Calculated properties

defect chalcopyrite CdGa2S4 in I-4 / PBEsol / elastic stiffness constant C13: 34.66 GPa / elastic stiffness constant C33: 58.58 GPa / elastic stiffness constant C44: 34.14 GPa / Poisson's ratio (Hill): 0.267 / polycrystalline P-wave velocity: 4.194 km/s / polycrystalline transverse sound velocity: 2.366 km/s
tantalum vanadium nitride (TaVN) in P3m1 / PBEsol / elastic stiffness constant C13: 178.0 GPa / elastic stiffness constant C33: 458.4 GPa / elastic stiffness constant C44: 115.2 GPa / polarization-averaged intraband plasma energy: 5.093 eV / in-plane Drude plasma frequency: 4.915 eV / c-axis unscreened plasma energy: 5.432 eV